Relaxed structures from a DFT study of the ligand transfer F* + SiHCl(CH3)2 → H* + SiFCl(CH3)2, which hands H to a top In atom (originally bonded to 3 O and 3 F) on fluorinated bixbyite In2O3(111), with 3.4 F per nm²

They can include metastable forms and reference structures, such as a clean host or a free molecule. Learned potentials proposed many of the starting structures, and made any amorphous part.

A slab (C2ClF12H7In48O66Si), relaxed in r2SCAN+rVV10 with the first 43 atoms held:
137
Lattice="14.3236 0 0 -7.1618 12.4046 0 0 0 27.5" pbc="T T F"
F 4.151 0.143 6.001
F 12.12 3.526 6
F 5.206 8.733 6
F -0.077 6.39 6.285
F 1.662 9.144 6.285
F -1.592 9.274 6.285
O 3.451 6.006 6.653
O -3.689 6.41 6.653
O 0.23 12.391 6.653
O 8.844 3.03 6.839
O 5.36 3.228 6.839
O 7.274 6.145 6.839
O 10.521 0.148 6.889
O 2.026 3.216 6.889
O 8.93 9.039 6.889
In -1.907 5.341 7.19
In 3.485 8.084 7.189
In -1.586 11.382 7.19
In 3.672 1.929 7.34
In 7.034 1.99 7.258
In 10.812 2.217 7.339
In 9.079 5.097 7.258
In 5.366 5.315 7.258
In 6.993 8.256 7.339
In -0.003 8.269 7.433
In 1.715 5.209 7.535
In -3.512 8.311 7.535
In 1.789 11.287 7.535
In 0.351 2.24 7.654
In -5.401 10.977 7.653
In 5.042 11.591 7.654
O 1.878 0.639 7.798
O 12.827 1.309 7.797
O 6.772 10.455 7.797
O -0.246 4.362 8.107
O 3.502 10.012 8.106
O -3.265 10.432 8.107
O 5.278 0.785 8.201
O 11.001 4.179 8.202
O 5.2 7.438 8.201
O -1.668 7.31 8.318
O 1.661 7.307 8.317
O -0.001 10.191 8.318
O 7.29 2.251 9.338
O 5.426 4.94 9.338
O 8.712 5.21 9.326
O 10.535 1.844 9.524
O 7.459 8.22 9.528
O 3.474 2.347 9.566
O 1.942 4.868 9.726
O -3.904 8.292 9.706
O 1.963 11.644 9.706
O 0.29 2.012 9.834
O -5.559 11.144 9.836
O 5.255 11.639 9.818
In 12.524 1.345 10.137
In 6.882 10.189 10.14
In 2.049 0.876 10.186
In 5.404 1.299 10.214
In 10.493 4.044 10.207
In 5.601 7.07 10.186
In 0.004 4.127 10.336
In -3.577 10.331 10.307
In 3.574 10.331 10.305
In 7.146 4.142 10.363
In 8.744 1.205 10.46
In 3.804 4.21 10.541
In 1.773 6.916 10.467
In 8.912 6.983 10.456
In -2.049 7.393 10.469
In 0.272 10.492 10.471
O -0.289 6.251 10.797
O 1.897 9.015 10.778
O -1.6 9.528 10.789
O -1.934 3.381 10.922
O 5.193 9.037 10.932
O -3.271 12.368 10.927
O 6.859 0.052 11.13
O 10.843 5.935 11.105
O 3.79 6.437 11.074
O 5.557 3.077 11.393
O 8.874 3.334 11.377
O 7.007 6.04 11.383
O 12.605 0.907 12.245
O 7.185 10.487 12.276
O 1.66 1.001 12.36
O 9.113 0.843 12.456
O 0.257 3.917 12.516
O 9.049 7.488 12.459
O -3.868 10.207 12.515
O 3.612 10.659 12.491
O 3.287 4.187 12.632
O 1.561 6.937 12.814
O -1.849 7.609 12.831
O 0.391 10.202 12.807
In -0.327 6.008 12.996
In 2.117 9.081 12.96
In -1.741 9.666 12.976
In -1.697 3.026 13.092
In 5.391 9.447 13.092
In -3.626 12.325 13.09
In 7.137 12.402 13.146
In 3.678 6.181 13.195
In 7.331 0.01 13.326
In 10.664 6.331 13.293
In 10.832 0.176 13.42
In 8.759 9.309 13.443
In 8.978 2.958 13.456
In 5.282 3.183 13.484
In 7.337 6.308 13.458
In 1.901 2.873 13.602
O -2.049 5.028 13.72
O 3.831 8.185 13.764
O -1.747 11.582 13.772
O 3.8 1.793 13.913
O 7.084 2.124 13.885
O 8.987 5.055 13.882
O 5.525 5.268 13.879
O 10.889 2.241 14.009
O 6.94 8.323 13.999
F -0.257 1.761 14.335
F -5.564 11.392 14.32
F 5.483 11.443 14.3
F -4.129 8.126 14.648
F 1.954 11.902 14.63
H 1.701 3.614 15.166
F 0.101 6.266 15.297
H -2.099 4.092 16.121
H -2.601 7.288 16.247
H -0.441 3.51 16.375
C -1.21 4.191 16.747
Si -0.605 5.922 16.745
C -1.838 7.256 17.029
H -1.347 8.231 17.067
H -1.46 3.889 17.767
H -2.345 7.104 17.983
Cl 0.959 6.124 18.053

A slab (C2ClF12H7In48O66Si), relaxed in r2SCAN+rVV10 with the first 43 atoms held:
137
Lattice="14.3236 0 0 -7.1618 12.4046 0 0 0 27.5" pbc="T T F"
F 4.151 0.143 6.001
F 12.12 3.526 6
F 5.206 8.733 6
F -0.077 6.39 6.285
F 1.662 9.144 6.285
F -1.592 9.274 6.285
O 3.451 6.006 6.653
O -3.689 6.41 6.653
O 0.23 12.391 6.653
O 8.844 3.03 6.839
O 5.36 3.228 6.839
O 7.274 6.145 6.839
O 10.521 0.148 6.889
O 2.026 3.216 6.889
O 8.93 9.039 6.889
In -1.907 5.341 7.19
In 3.485 8.084 7.189
In -1.586 11.382 7.19
In 3.672 1.929 7.34
In 7.034 1.99 7.258
In 10.812 2.217 7.339
In 9.079 5.097 7.258
In 5.366 5.315 7.258
In 6.993 8.256 7.339
In -0.003 8.269 7.433
In 1.715 5.209 7.535
In -3.512 8.311 7.535
In 1.789 11.287 7.535
In 0.351 2.24 7.654
In -5.401 10.977 7.653
In 5.042 11.591 7.654
O 1.878 0.639 7.798
O 12.827 1.309 7.797
O 6.772 10.455 7.797
O -0.246 4.362 8.107
O 3.502 10.012 8.106
O -3.265 10.432 8.107
O 5.278 0.785 8.201
O 11.001 4.179 8.202
O 5.2 7.438 8.201
O -1.668 7.31 8.318
O 1.661 7.307 8.317
O -0.001 10.191 8.318
O 7.29 2.251 9.337
O 5.428 4.94 9.338
O 8.711 5.209 9.326
O 10.535 1.843 9.524
O 7.46 8.22 9.529
O 3.474 2.347 9.565
O 1.942 4.869 9.725
O -3.905 8.293 9.708
O 1.964 11.643 9.707
O 0.29 2.013 9.834
O -5.56 11.145 9.837
O 5.255 11.639 9.818
In 12.525 1.346 10.139
In 6.881 10.19 10.14
In 2.049 0.878 10.186
In 5.405 1.298 10.213
In 10.492 4.041 10.206
In 5.603 7.07 10.186
In 0.002 4.129 10.336
In -3.577 10.333 10.308
In 3.575 10.33 10.305
In 7.147 4.142 10.363
In 8.745 1.205 10.46
In 3.804 4.209 10.54
In 1.773 6.915 10.466
In 8.913 6.981 10.459
In -2.052 7.396 10.471
In 0.274 10.492 10.47
O -0.289 6.255 10.797
O 1.896 9.015 10.78
O -1.6 9.535 10.785
O -1.935 3.381 10.925
O 5.193 9.037 10.933
O -3.272 12.37 10.927
O 6.861 0.051 11.127
O 10.84 5.93 11.104
O 3.793 6.437 11.073
O 5.558 3.074 11.394
O 8.873 3.333 11.378
O 7.01 6.041 11.384
O 12.607 0.906 12.245
O 7.186 10.487 12.276
O 1.662 1.004 12.36
O 9.112 0.841 12.455
O 0.259 3.923 12.509
O 9.054 7.487 12.465
O -3.869 10.21 12.518
O 3.611 10.657 12.494
O 3.293 4.185 12.63
O 1.566 6.928 12.811
O -1.868 7.614 12.811
O 0.389 10.198 12.815
In -0.328 6.018 12.994
In 2.115 9.077 12.962
In -1.742 9.672 12.971
In 14.3 -0.001 13.144
In -1.692 3.03 13.099
In 5.391 9.447 13.092
In -3.63 12.334 13.09
In 3.684 6.179 13.193
In 7.331 0.014 13.322
In 10.669 6.322 13.29
In 10.833 0.176 13.418
In 8.758 9.31 13.441
In 8.98 2.958 13.457
In 5.278 3.182 13.484
In 7.341 6.308 13.459
In 1.894 2.884 13.61
O -2.03 5.031 13.73
O 3.83 8.182 13.766
O -1.749 11.594 13.763
O 3.789 1.8 13.928
O 7.083 2.127 13.884
O 8.992 5.055 13.884
O 5.529 5.268 13.879
O 10.889 2.24 14.001
O 6.94 8.323 13.999
F -0.248 1.766 14.327
F -5.564 11.391 14.324
F 5.484 11.445 14.299
F 1.947 11.9 14.632
F -4.132 8.131 14.664
H 1.667 3.68 15.147
F -0.089 6.877 15.217
H -2.257 9.105 15.67
H -0.564 9.691 15.864
H -3.103 6.432 16.348
C -1.364 9.091 16.306
Si -0.857 7.344 16.588
H -1.931 5.14 16.672
C -2.218 6.161 16.93
H -1.646 9.574 17.244
H -2.49 6.192 17.986
Cl 0.612 7.23 18.004

A slab (F11HIn48O66), relaxed in r2SCAN+rVV10 with the first 43 atoms held:
126
Lattice="14.3236 0 0 -7.1618 12.4046 0 0 0 27.5" pbc="T T F"
F 4.151 0.143 6.001
F 12.12 3.526 6
F 5.206 8.733 6
F -0.077 6.39 6.285
F 1.662 9.144 6.285
F -1.592 9.274 6.285
O 3.451 6.006 6.653
O -3.689 6.41 6.653
O 0.23 12.391 6.653
O 8.844 3.03 6.839
O 5.36 3.228 6.839
O 7.274 6.145 6.839
O 10.521 0.148 6.889
O 2.026 3.216 6.889
O 8.93 9.039 6.889
In -1.907 5.341 7.19
In 3.485 8.084 7.189
In -1.586 11.382 7.19
In 3.672 1.929 7.34
In 7.034 1.99 7.258
In 10.812 2.217 7.339
In 9.079 5.097 7.258
In 5.366 5.315 7.258
In 6.993 8.256 7.339
In -0.003 8.269 7.433
In 1.715 5.209 7.535
In -3.512 8.311 7.535
In 1.789 11.287 7.535
In 0.351 2.24 7.654
In -5.401 10.977 7.653
In 5.042 11.591 7.654
O 1.878 0.639 7.798
O 12.827 1.309 7.797
O 6.772 10.455 7.797
O -0.246 4.362 8.107
O 3.502 10.012 8.106
O -3.265 10.432 8.107
O 5.278 0.785 8.201
O 11.001 4.179 8.202
O 5.2 7.438 8.201
O -1.668 7.31 8.318
O 1.661 7.307 8.317
O -0.001 10.191 8.318
O 7.29 2.254 9.337
O 5.423 4.945 9.341
O 8.715 5.213 9.328
O 10.535 1.844 9.524
O 7.459 8.219 9.529
O 3.474 2.349 9.564
O 1.944 4.87 9.723
O -3.905 8.292 9.706
O 1.963 11.64 9.709
O 0.289 2.009 9.831
O -5.559 11.145 9.835
O 5.255 11.638 9.817
In 12.522 1.345 10.14
In 6.883 10.189 10.14
In 2.051 0.877 10.185
In 5.405 1.3 10.213
In 10.495 4.047 10.21
In 5.599 7.071 10.188
In 0.005 4.122 10.326
In -3.577 10.334 10.307
In 3.574 10.33 10.306
In 7.147 4.144 10.364
In 8.744 1.206 10.46
In 3.804 4.209 10.544
In 1.777 6.918 10.457
In 8.914 6.982 10.463
In -2.052 7.398 10.469
In 0.271 10.492 10.474
O -0.277 6.259 10.788
O 1.896 9.007 10.791
O -1.601 9.531 10.786
O -1.933 3.383 10.926
O 5.192 9.037 10.931
O -3.27 12.371 10.926
O 6.861 0.054 11.127
O 10.852 5.934 11.118
O 3.779 6.446 11.084
O 5.557 3.077 11.394
O 8.873 3.334 11.375
O 7.004 6.041 11.385
O 12.61 0.907 12.244
O 7.188 10.486 12.274
O 1.664 1.006 12.357
O 9.114 0.842 12.454
O 0.264 3.914 12.494
O 9.053 7.486 12.464
O -3.868 10.212 12.509
O 3.614 10.658 12.491
O 3.291 4.191 12.631
O -1.843 7.615 12.819
O 0.388 10.205 12.806
O 1.541 6.935 12.897
In -0.331 6.002 12.959
In 2.115 9.09 12.973
In -1.749 9.673 12.977
In -1.686 3.031 13.104
In 5.395 9.449 13.091
In -3.63 12.333 13.091
In 7.142 12.403 13.142
In 3.684 6.179 13.205
In 7.333 0.012 13.326
In -3.644 6.342 13.321
In 10.836 0.179 13.416
In 8.765 9.309 13.445
In 8.982 2.962 13.456
In 5.284 3.183 13.486
In 7.346 6.309 13.46
In 1.898 2.882 13.608
O -2.008 5.042 13.742
O 3.831 8.185 13.761
O -1.749 11.592 13.764
O 3.792 1.802 13.92
O 7.087 2.127 13.881
O 8.999 5.058 13.876
O 5.532 5.268 13.881
O 10.893 2.245 13.991
O 6.942 8.324 13.997
F -0.24 1.769 14.321
F -5.557 11.396 14.314
F 5.486 11.444 14.295
F -4.106 8.148 14.631
F 1.959 11.892 14.622
H 1.671 3.697 15.134
